First-principles data

Within DFT-PBEsol, tetragonal Hf2Ni [I4/mcm] is found to have a density of 13.33 g/cm³, an energy above competing phases of -5 meV/atom and a states at Fermi level of 0.94 per eV per atom.
rhombohedral KDyS2(10-14) covered by cubic NaBr(100) was studied in r2SCAN+rVV10, where its work of separation equals 0.649 J/m², its shortest distance across equals 2.79 Å and its interface dipole equals -0.00941 eV.
Within DFT-r2SCAN, a film of ErAs on ZnS(001) is found to have an interface energy of -0.667 J/m².
F-43m ZnTe(111)A on P-3m1 Ge2Sb2Te5(0001), fit 2 was studied in r2SCAN+rVV10 with HSE06 band edges, where its valence offset (film less substrate) equals 0.180 eV and its conduction offset (film less substrate) equals 1.88 eV.
cubic BAs(110) covered by cubic TaIr3(110) was studied in r2SCAN+rVV10, where its shortest distance across equals 2.04 Å and its interface dipole equals -0.375 eV.
cubic NaBr(100)/tetragonal Ba3TiS5(001) was studied in r2SCAN+rVV10 with HSE06 band edges, where its valence offset (film less substrate) equals -3.29 eV and its conduction offset (film less substrate) equals -0.152 eV.
The (010) surface of CoNi [Pbcm] was studied in DFT-r2SCAN, where its work function equals 4.76 eV.
P63/mmc Co(0001) on R-3c GaF3(0001) was studied in r2SCAN+rVV10 with HSE06 band edges (remark: this method failed a lab check: a barrier's change between two metals on one substrate), where its electron barrier equals 2.12 eV and its hole barrier equals 5.64 eV.
Within r2SCAN+rVV10 with HSE06 band edges, hexagonal TaSi2(0001) on top of tetragonal BaSrTi2O6(110) [perovskite (100)] (remark: this method failed a lab check: a barrier's change between two metals on one substrate) is found to have an electron barrier of 0.343 eV and a hole barrier of 2.96 eV.
Within r2SCAN+rVV10 with HSE06 band edges, B2 TmTl(100) on top of cubic LiCl(100), fit 2 (remark: this method failed a lab check: a barrier's change between two metals on one substrate; 4f levels left out) is found to have an electron barrier of 2.32 eV and a hole barrier of 5.57 eV.
Within HSE06 + SOC, the GaAsP (P fraction 0.5)/Zn0.75Mg0.25S0.25Se0.75 heterojunction, strained to GaAs0.5P0.5 (110) is found to have a hole barrier from the first layer into the second of 0.967 eV, a theoretical first layer's gap of 2.01 eV and a theoretical second layer's gap of 2.71 eV.
Within r2SCAN+rVV10 with HSE06 band edges, I41/amd ZrSiO4(100) on I41/amd HfSiO4(100) is found to have a valence offset (film less substrate) of -0.126 eV and a conduction offset (film less substrate) of -0.926 eV.
Within DFT-r2SCAN, tetragonal MnTi3N4 [I4/mmm] is found to have a density of 5.57 g/cm³, an energy above competing phases of 18 meV/atom, a cohesive energy of 6.15 eV/atom and a states at Fermi level of 0.39 per eV per atom.
P63/mmc BN(0001) on Pnma Sb2S3(100) was studied in r2SCAN+rVV10, where its work of separation equals 0.247 J/m², its shortest distance across equals 3.15 Å and its interface dipole equals -0.105 eV.
cubic BaF2(110)/monoclinic InTaO4(110) was studied in r2SCAN+rVV10 with HSE06 band edges, where its valence offset (film less substrate) equals -1.65 eV and its conduction offset (film less substrate) equals 1.83 eV.
cubic In2O3(110) covered by Nowotny–Juza LiZnN(110) was studied in r2SCAN+rVV10, where its work of separation equals 2.58 J/m², its shortest distance across equals 1.90 Å and its interface dipole equals -0.491 eV.